DFT results

With DFT-r2SCAN, we obtain for hydrogen atom occupying an interstitial hole at the Σ3 (112)[1-10] symmetric tilt CSL boundary in CsCl-structure NiAl (lowest-energy interstitial site, one solute atom per 0.80 nm²) (remark: not checked against measurements) a segregation energy, E_seg, with the solute at an interstitial site in bulk NiAl as reference (negative for attraction) of -0.36 eV. Calculations on an O atom (bonded to 2 In and 1 Ga; 2.68 Å from the defect) at interstitial H (charge -1; as a hydroxyl; nearest metals In at 2.5 Å, Zn at 2.5 Å, In at 2.6 Å, In at 2.6 Å and Zn at 2.7 Å) in amorphous In-Ga-Zn oxide (In:Ga:Zn = 2:1:1) with LAK on r²SCAN geometries (remark: such values missed their lab check; a learned potential made the glass; metals trap two of the electrons, and in HSE06 such forms are almost never as stable as charge +1) yield a nuclear quadrupole coupling constant C_Q of ¹⁷O of 5.30 MHz. Calculations on a cluster of 4 Ir atoms on the bare AlN(10-10) surface (lowest-energy isomer identified, without surface reaction) with r²SCAN+rVV10 (remark: this method missed its lab check; a larger cell may hold a lower, longer shape; the flat form isn't level) yield a binding energy per atom relative to isolated adatoms (positive = bound) of 1.54 eV, a single-atom removal energy, referenced to an isolated adatom on the surface of 1.88 eV, an energy per atom relative to the bulk metal of 2.20 eV, an average binding energy per atom of the supported cluster, free-atom reference (positive = bound) of 5.38 eV and an energy cost of dividing into two surface-bound clusters with 2 and 2 atoms of 2.08 eV. With DFT-HSE06, we obtain for interstitial Ta in diamond cubic Si in Fd-3m (charge +2, spin 3/2, about Td symmetry, nucleus: Si with 4 Si at 2.35 to 2.44 Å and 1 Ta at 2.79 Å, 2.79 Å from the atom with the most spin, mean of 6 alike) (remark: sensitive to the k-mesh; the isotropic part lacks core polarization) an isotropic HFCC of ²⁹Si of -1.75 MHz and an anisotropic HF interaction constant b for ²⁹Si (defined by A∥ = a + 2b) of -4.89 MHz. Calculations on an I atom (bonded to Ti of the surface; one of 2 alike) of intact adsorbed SiH2I2 on bare TiN (100) substrate (0.86 nm⁻² coverage) with RPBE ΔSCF on r²SCAN+rVV10 geometries (remark: its lab check passed, but had no case like this; partly dissociated, with a bond stretched by over 18%) yield an I 3d5/2 binding energy (referenced to the Fermi level, calibrated to one measured line) of 619.42 eV. With RPBE//rev-vdW-DF2, we obtain for the reaction Ru(PhEt)(chd)* → Ru(chd)* + PhEt* on Ru(0001) precovered with 7.5 NH per nm² (1.59 nm² cell, PhEt: ethylbenzene, chd: 1,3-cyclohexadiene) (remark: DFT didn't follow the whole path) an E_a,app (from the gas-phase reactant) of 2.57 eV. Calculations on the gas-phase dissociative ionization e⁻ + V(OMe) → V + OCH3⁺ (rearranged) + 2 e⁻ with r²SCAN-D4//ωB97X-D3(BJ) (remark: not checked against measurements; a ground state's spin is unsure) yield a thermodynamic energy threshold E_thr at 0 K of 11.80 eV. Calculations on the reaction N-H* + Si2Cl6 → N-SiCl3* + SiHCl3 (first ligand exchange; SiCl3 = trichlorosilyl) on β-Si3N4(0001) terminated with 6.0 NH2 and 6.0 NH groups per nm² (A = 1.50 nm² per surface cell) with ωB97M-V//r²SCAN+rVV10 (remark: r2SCAN+rVV10 missed its lab check on barriers; a higher saddle may lie on the way) yield a ΔE‡ measured from the infinitely separated reactants of 0.31 eV and a reverse barrier from the adsorbed products of 2.23 eV. With r²SCAN with semicore states, we obtain for an O atom (bonded to 1 In, 1 Ga and 2 Zn at 1.86 to 2.34 Å) in low-density a-InGaZnO4 model with ρ = 4.75 g·cm⁻³ (quenched sample no. 8, free of defects) (remark: such values missed their lab check; a learned potential made the glass) a nuclear quadrupole coupling constant C_Q of ¹⁷O of 2.80 MHz. Calculations on N2 adsorbed on bare Si0.5Ge0.5(100), with buckled dimers (p(2×2)) (coverage 0.82 per nm², intact) with RPBE-D3//r²SCAN+rVV10 (remark: the same calculation in r2SCAN+rVV10 missed its lab check; one random arrangement of the alloy) yield an E_ad (negative values indicate attraction to the surface) of -0.03 eV. Calculations on the reaction PH3(g) + H* → PH2* + H2(g) (exchange with a surface group; the two bonds swap partners) at a surface Ge atom on H-passivated Ge(111) (A = 1.25 nm² per surface cell) with transition-state theory on HSE06-D3(BJ)//r²SCAN+rVV10 with a CCSD(T) cluster correction (remark: not checked against measurements) yield a log10 of the gas-surface reaction rate in s⁻¹ per free site at a reactant gas pressure of 1 Torr and 300 °C of -15.8, a log10 of the gas-surface reaction rate in s⁻¹ per free site at a reactant gas pressure of 1 Torr and 400 °C of -12.9, a log10 of the gas-surface reaction rate in s⁻¹ per free site at a reactant gas pressure of 1 Torr and 500 °C of -10.8 and a log k (base 10, s⁻¹) referenced to the adsorbed state, T = 300 °C of -8.3. With harmonic transition-state theory on optB88-vdW//rev-vdW-DF2, we obtain for N2H4(a) → NH2NH(a) + H(a) on the Mo(110) surface with a preadsorbed oxygen density of 8.0 atoms/nm² (in-plane cell area 1.12 nm²) (remark: the same calculation in rev-vdW-DF2 missed its lab check on clean surfaces' barriers; the barrier may be too high, as the path starts above the reactants' lowest state) a log10 k_fwd (s⁻¹) at 200 °C of 2.0, a log10 k_fwd (s⁻¹) at 300 °C of 3.8, a log10 k_fwd (s⁻¹) at 400 °C of 5.1 and a log10(k_rev/s⁻¹) at 300 °C, per site at unit coverages of -2.5. Calculations on a peroxo species hosting self-trapped holes (charge state +2) in amorphous In-Ga-Zn-O (cation composition 5:1:6) (in a few-Å radius around a VBM O site, initial first shell: 4 Zn at 1.89, 1.93, 1.95, 2.04 Å) with DFT-HSE06 (remark: a learned potential made the glass; not checked against measurements, and a related check on crystals missed; one site in one model) yield an E_CBM - E(+2/0) of 1.43 eV and an E(+2/0) - E_VBM of 0.77 eV. Calculations on one CO2 molecule in amorphous carbon-doped silicon oxide (SiCOH) with a methyl/Si molar ratio of unity (represented by Si22C22O33H66) (one amorphous cell, at the diffusion path's bottleneck, nearest atom 1.13 Å from its center in the gas-free matrix, minimum penetrant–matrix distance O–H 2.30 Å) with transition-state theory on r²SCAN+rVV10 (remark: not checked against measurements; the glass is a bond-switching model; uncertain by an order of magnitude or more; a real film may be far more permeable) yield a decimal logarithm of the permeability P (mol m⁻¹ s⁻¹ Pa⁻¹) of that simulation cell in the dilute-gas limit at 25 °C of -22.5, a decimal logarithm of the permeability P (mol m⁻¹ s⁻¹ Pa⁻¹) of that simulation cell in the dilute-gas limit at 200 °C of -19.9 and a decimal logarithm of the permeability P (mol m⁻¹ s⁻¹ Pa⁻¹) of that simulation cell in the dilute-gas limit at 400 °C of -18.5. Calculations on a regular Si-O bond near the interface of HfO2/SiO2 on Si(001) (1.7 Å into the amorphous SiO2 from interface 1, the upper (001) face of Si against SiO2, total charge 0, reaction: among the atoms of Si-O + H2, a step that breaks Hf-H and H-H and forms O-H and Si-H) with HISS (remark: one path at one site in one model; a more direct path may be much lower; not checked against measurements) yield a forward barrier height of 3.10 eV and an E_a,rev of 1.08 eV. Calculations on aminated m-HfO2(001) (3.8 μ-NH2/nm², 3.8 μ-OH/nm²) + 1.9 adsorbed HCl/nm² (surface area of 1.05 nm² per cell) with r²SCAN+rVV10 (remark: a rebuilt layer, which a real surface needn't reach; the starting surface has a lower form) yield a valence band edge of the slab, referenced to the vacuum level of -5.30 eV and a LUMO level of the slab relative to vacuum of -1.14 eV. Calculations on a free-standing (011) film of 8 cation layers cut from monoclinic (P21/c) Hf0.5Zr0.5O2 (Hf and Zr in alternate planes, 1×2 cell, bare) with r²SCAN+rVV10 (remark: not checked against measurements) yield a mean d(M–O_2c) at the surface of 1.98 Å, an average Bader charge of 2-fold coordinated surface O of -1.21 e, a mean d(M–O_3c) at the surface of 2.12 Å and an average Bader charge of 3-fold coordinated surface O of -1.33 e. With DFT-HSE06, we obtain for an O vacancy with added H near the interface of amorphous Al2O3 on bixbyite In2O3(001) (4.7 Å into the bixbyite In2O3 from interface 1) (remark: one site in one model; the passivant doesn't stay bonded at the defect; this method missed its lab check) a Fermi contact coupling of 115In at the atom carrying the most spin, charge state +2 of 1118.9 MHz. Calculations on the gas-phase reaction MoCl4(NCMe)2 → MoCl3(NCMe)2 + Cl (NCMe: acetonitrile) with a collision-limit estimate on CCSD(T)//PBE0-D3(BJ) (remark: not checked against measurements; a ground state's spin is unsure) yield an upper bound on log10(k∞/s⁻¹) at 200 °C of -13.0, an upper bound on log10(k∞/s⁻¹) at 300 °C of -7.8 and an upper bound on log10(k∞/s⁻¹) at 400 °C of -4.2. With ωB97M-V without VV10//ωB97X-D3(BJ), we obtain for gaseous NBr2 (name: nitrogen dibromide) (remark: not checked against measurements) an average static electronic dipole polarizability of 8.33 Å³. With rev-vdW-DF2, we obtain for an ordered monolayer of the thiol C10H5F17S (R-SH → RS* + ½ H2, R = 1H,1H,2H,2H-perfluorodecyl) on bare W(110) (3.54 molecules per nm², 1 per cell) (remark: not checked against measurements) a SAM formation energy per molecule vs the unfunctionalized surface and gas-phase precursor (negative if exothermic) of -3.04 eV, an energy change per unit area on reaction of the gas with the uncoated surface (negative if energy is released) of -10.8 eV/nm² and a bare-substrate work function of 5.07 eV. Calculations on substitutional As on the O site (As_O) in YAG (Y3Al5O12) with DFT-HSE06 yield a nearest-neighbour As–O distance, charge state +5 of 1.79 Å, a magnitude of the As displacement from its lattice site for defect charge +5 of 1.25 Å, a nearest-neighbour As–O distance, charge state +3 of 1.89 Å, a magnitude of the As displacement from its lattice site for defect charge +3 of 1.37 Å, a nearest-neighbour As–O distance, charge state +1 of 1.92 Å and a magnitude of the As displacement from its lattice site for defect charge +1 of 0.67 Å. With r²SCAN+rVV10, we obtain for CF3 adsorbed on α-cristobalite SiO2(101) with 2.4 –OSi(CH3)3 and 2.4 –OH per nm² (adsorbed without dissociation, 0.61/nm²) (remark: one of several forms of this termination; at best metastable, as a reacted form is lower in r2SCAN+rVV10) a surface deformation energy of 0.01 eV, a deformation energy of the adsorbate of 0.00 eV, an interaction energy between the distorted adsorbate and distorted surface of -0.33 eV, an adsorption energy contribution from nonlocal vdW correlation of -0.24 eV, a ΔE_ZPE on adsorption of 0.02 eV and a harmonic wavenumber of the highest-frequency adsorbate mode of 1221 cm⁻¹. Calculations on the Σ85 (920)[001] symmetric tilt grain boundary in fcc Al with PBEsol + Landauer transport (remark: the same calculation in r2SCAN missed its lab check) yield an AR of 0.283 fΩ m², a mean electron reflection probability of 30.2 % and a Landauer conductance per unit cross-sectional area of 1.067 ×10¹⁵ S/m². With optB88-vdW//rev-vdW-DF2, we obtain for the reaction SiH* → H* + Si* on Si/Ti-terminated C54-TiSi2(131) (axes a < b < c) (remark: not checked against measurements) a reaction energy for separately adsorbed reactants and products of -0.04 eV. With rev-vdW-DF2 with HSE06 band edges, we obtain for interstitial Si (Si_i) in bixbyite In2O3 (using elemental reference phases for the atomic chemical potentials) (remark: a lower state may be missing; an unsure finite-size correction; not checked against measurements) a formation energy (E_F = E_g/2) of -4.10 eV and a stable charge state q at midgap E_F of 4 e. With PBE0-D3(BJ)//ωB97X-D3(BJ), we obtain for the gas-phase ligand exchange NiCp2 + Al(CH3)3 → Ni(CH3)Cp + Al(CH3)2Cp (remark: not checked against measurements; one step's saddle wasn't found in DFT) an enthalpy of the transition state at 298 K relative to the separated reactants for step 1 of 2 on the triplet pathway of 25.2 kJ/mol. With PBE0-D3(BJ)/SMD//B3LYP-D4 with no outer waters, we obtain for the ligand-exchange equilibrium [TeO(OH)5]⁻ + H4SiO4 ⇌ [TeO(H3SiO4)(OH)4]⁻ + H2O in water (ligand, in any protonation state: silicate) (remark: not checked against measurements, and ωB97M-V/SMD's mean absolute error on binding constants is 8.1 log units) a log_10 K (25 °C) of 3.1. Calculations on gaseous MoCl2(NMe2) (name: dichloro(dimethylamido)molybdenum) with binary-encounter-Bethe (BEB) theory on Hartree-Fock orbitals with an ωB97M-V threshold (remark: not checked against measurements; Hartree-Fock's electronic state may differ from DFT's) yield an electron-impact TICS at 70 eV of 17.9 Å², an electron-impact TICS at 100 eV of 17.4 Å², an electron-impact TICS at 200 eV of 13.9 Å², an electron-impact TICS at 500 eV of 8.13 Å² and an electron-impact TICS at 1000 eV of 4.93 Å². Calculations on polar orthorhombic (Pca21) Hf0.5Zr0.5O2 with Ni on 6.25% of the cation sites and compensating vacancies on 3.12% of the O sites (stress-free, one quasi-random Hf15Zr15Ni2O62 cell, single domain, axis 1 the long one and 3 along the polarization as counted from fluorite) with DFT-PBEsol (remark: not checked against measurements) yield an e33 of -0.85 C m⁻², an e31 of -0.82 C m⁻², an e32 of -1.15 C m⁻², an e15 of -0.06 C m⁻² and an e24 of 0.70 C m⁻². With r²SCAN+rVV10, we obtain for MgO in the rock-salt structure with Ba occupying 1 of the 16 Mg sites in the cell (stress-free, space group Im-3m, pseudocubic axes a ≤ b ≤ c) (remark: not checked against measurements) an a-axis length of 4.315 Å, a b-axis length of 4.315 Å, a c lattice parameter of 4.315 Å and a cell volume divided by the number of formula units of 20.08 Å³. Calculations on an O atom (bonded to 3 In; 2.79 Å from the defect) at an O vacancy holding one H (charge +1; as H on metal; the missing O was bonded to 3 In; nearest metals In at 2.0 Å, In at 2.5 Å, Zn at 2.8 Å, In at 2.9 Å and In at 3.3 Å) in amorphous indium gallium zinc oxide with an atomic ratio of In:Ga:Zn = 4:2:3 with DFT-r2SCAN (remark: such values missed their lab check; a learned potential made the glass) yield a nuclear quadrupole coupling constant C_Q of ¹⁷O of 5.63 MHz and a quadrupole asymmetry parameter η of 0.72.